[r²SCAN+rVV10] amorphous Si3N4 with 4.3×10¹⁴ cm⁻² NH2 and 4.3×10¹⁴ cm⁻² NH, reaction [C6H5S]* + Ru(tmm)(CO)3 → [C6H5S]Ru(tmm)(CO)2* + CO (Ru(tmm)(CO)3 = tricarbonyl(trimethylenemethane)ruthenium) at a full inhibitor layer of benzenethiol (bound by PhSH + NH2* → C6H5S* + NH3; 3.4 per nm²), 1.16 nm² supercell (remark: an unconfirmed saddle; one patch of a glass that a learned potential made; the slab has a lower form): q_Bader of the reacting S atom at the transition state = -0.68 e, q_Bader of the reacting Ru atom at the transition state = 0.85 e, q_Bader of the reacting C atom at the transition state = 1.12 e